Computed values

transition-state theory on ωB97M-V//r2SCAN+rVV10 run on amorphous SiO2 with 4.1 OH per nm², reaction O-H* + Mn(iPr-amd)2 → O-Mn(iPr-amd)* + HiPr-amd (Mn(iPr-amd)2 = bis(N,N'-diisopropylacetamidinato)manganese) at a full inhibitor layer of (dimethylamino)trimethylsilane (bound by SiMe3(NMe2) + H* → SiC3H9* + C2H7N; 2.8 per nm²), 1.45 nm² cell, gas at 10 Pa (remark: not checked against measurements; a higher saddle may lie on the way; one patch of a glass that a learned potential made; the slab has a lower form; with estimated vibrations) finished: E_a(from adsorbed state, 250 °C) in the Arrhenius rate law = 2.78 eV, log10 of the first-order rate constant for reaction of the adsorbed species, in s⁻¹, at 250 °C = -17.5, log10(k_−1/s⁻¹) for the reverse step at 250 °C = 0.0, log10 of the reaction probability at 250 °C = -28.2